{"formula": "an extra Rh atom in amorphous silicon oxycarbide with 9% C and no H", "case": "mean over cells' lowest sites", "xc": "r²SCAN+rVV10 on r²SCAN geometries", "remark": "not checked against measurements; the glass is a bond-switching model", "(+2/+1) level relative to the valence band maximum [eV]": 0.23, "(+1/0) level relative to the valence band maximum [eV]": 2.12, "(0/-1) level relative to the valence band maximum [eV]": 3.04}
{"formula": "cubic ordered Ga0.875Al0.125As", "sg": "F-43m, no. 216", "case": "niobium at the aluminum position (Nb_Al), alloy with ordered site occupancies", "xc": "DD-RSH-CAM", "remark": "spin-orbit coupling matters here, and is left out; less sure for a partly filled d or f shell", "(+1/0) level relative to the valence band maximum [eV]": 0.32, "(+1/0) level's depth below the conduction band minimum [eV]": 1.39}
{"formula": "interstitial Ni in a-SiOₓ with stoichiometry parameter x = 1.5", "case": "lowest-energy site per supercell, averaged over supercells", "xc": "HSE06 on r²SCAN geometries", "remark": "not checked against measurements; the glass is a bond-switching model; this method may prefer other sites", "(+1/0) level relative to the valence band maximum [eV]": 1.21}
{"formula": "ferroelectric LiTaO3", "case": "chlorine interstitial defect (Cl_i)", "xc": "r²SCAN with HSE06 band edges", "remark": "a lower state may be missing; the guest may have taken a host atom's site; the host's gap is unsure", "(+3/+1) level relative to the valence band maximum [eV]": 1.86, "(+3/+1) level's depth below the conduction band minimum [eV]": 3.57}
{"formula": "baddeleyite (ZrO2)", "case": "vacancy-scandium pair (V_O–Sc_Zr), lowest-energy structure taken separately for each charge", "xc": "r2SCAN", "remark": "its two charges lie on unlike sites or axes; not checked against measurements", "(0/-1) level relative to the valence band maximum [eV]": 3.76, "linear pressure coefficient of ε(0/-1) − E_VBM [meV/GPa]": 4, "pressure coefficient of the energy separation from the (0/-1) level up to the CBM [meV/GPa]": -3}
{"formula": "diamond cubic Si", "sg": "Fd-3m, no. 227", "case": "chromium-gold pair (Cr_i–Au_Si), N↑ − N↓ equivalent to 2 μB at q = +1 and 3 μB at q = 0", "xc": "DD-r²SCAN", "remark": "may be a broken-symmetry spin state", "(+1/0) level relative to the valence band maximum [eV]": 0.26, "(+1/0) level's depth below the conduction band minimum [eV]": 0.89}
{"formula": "MgAl2O4 spinel", "sg": "Fd-3m, no. 227", "case": "niobium at the magnesium position (Nb_Mg)", "xc": "DD-RSH-CAM", "remark": "less sure for a partly filled d or f shell; the host's gap may be too wide", "(+3/+2) level relative to the valence band maximum [eV]": 4.20, "(+3/+2) level's depth below the conduction band minimum [eV]": 5.04, "(+2/+1) level relative to the valence band maximum [eV]": 4.97, "(+2/+1) level's depth below the conduction band minimum [eV]": 4.26, "(+1/0) level relative to the valence band maximum [eV]": 7.52, "(+1/0) level's depth below the conduction band minimum [eV]": 1.71}
{"formula": "diamond (C)", "case": "nitrogen-aluminum pair (N_C–Al_C), lowest-energy structure taken separately for each charge", "xc": "r2SCAN", "remark": "one charge would lose its carrier to a band", "(+1/0) level relative to the valence band maximum [eV]": -0.25, "linear pressure coefficient of ε(+1/0) − E_VBM [meV/GPa]": 0, "pressure coefficient of the energy separation from the (+1/0) level up to the CBM [meV/GPa]": 6}